DFT results

formula & symmetry & system & theory & average transverse strain [%] \\
\hline
Ruddlesden-Popper Ba2SnO4 & I4/mmm & +0.8% uniaxial strain along [001] & PBEsol & -0.228 \\
AlBN2 & R3m & +1% uniaxial strain along [0001] & PBEsol & -0.158 \\
B$_2$NP & P-4m2 & under uniaxial strain of +4.5% in the [001] direction & r2SCAN & -0.755 \\
Al$_2$ScN$_3$ & P3m1 & under uniaxial strain of +2% in the [0001] direction & PBEsol & -0.397 \\